[LAK on r²SCAN geometries] amorphous InGaZnO4 of low density (5.53 g/cm³), O atom (neighbours In at 2.06 Å (which has 6 O), In at 2.12 Å (5 O), In at 2.13 Å (6 O); 3.21 Å from the defect) at an O vacancy (charge +1; the missing O was bonded to 3 In and 1 Ga; nearest metals In at 1.7 Å, Ga at 2.0 Å, In at 2.5 Å, In at 2.5 Å and Zn at 3.3 Å) (remark: a learned potential made the glass; this form is never the stable one in HSE06): site-projected s spin magnetisation (PAW sphere) = 0.004 electrons, p contribution to the atom's net spin in its projector augmented-wave (PAW) sphere = 0.047 electrons